DFT results

monoclinic indium cadmium telluride In₂CdTe₂ [P2₁/m, monoclinic] was studied in hybrid DFT (HSE06), where its DOS near E_F (about ±0.2 eV) equals 0.252 states/eV per atom. Within hybrid DFT (HSE06), A15 Cr₃Rh ((001) biaxial strain, ε = -0.5%) is found to have a DOS near E_F (about ±0.2 eV) of 0.801 states/eV per atom, a strain energy of 1.119 meV atom⁻¹ and a ⟨σ_∥⟩ (tension positive) of -3.052 GPa. Pb3HgTe4 [P4/mmm] (at 4 GPa) was studied in DFT (r2SCAN), where its cell parameter a equals 4.429 Å, its cell parameter along the c axis equals 12.57 Å, its crystal density equals 8.972 g/cm³, its mean NN distance equals 3.105 Å, its d_min(Hg–first shell) equals 3.089 Å and its distance from Hg to its farthest first-shell neighbor equals 3.132 Å. Within PBEsol+DMFT, rhombohedral lanthanum manganese iron oxide La₂MnFeO₆ [R3̄, rhombohedral] is found to have a largest paramagnetic-state d-shell local moment at long times of 3.699 μB and a largest instantaneous d-shell magnetic moment of 3.741 μB.